First-principles data

Formula; Space group; Functional; Volume [Å³/atom]
C6H12S2; P-1; rVV10; 9.8